DFT results

A surface Zn atom (bonded to 3 O, and to S of the adsorbate; 1.2 Å below the adsorbate-free surface's top heavy atom) beside the adsorbed product of the step OH* + H2S → SH* + H2O on hydroxylated wurtzite ZnO(0001) (5.6 bridging OH/nm²) (coverage 0.92 per nm²) was studied in r2SCAN ΔSCF on r2SCAN+rVV10 geometries (remark: its lab check passed, but had no case like this; the slab has an unscreened polarization field; the slab's own field lowers the top's lines by roughly 0.2 eV against the substrate's; the product may have lower forms), where its Zn 2p3/2 core-level shift with respect to the substrate line equals -0.15 eV and its initial-state component of the Zn 2p3/2 binding energy shift with respect to the substrate line equals 0.01 eV.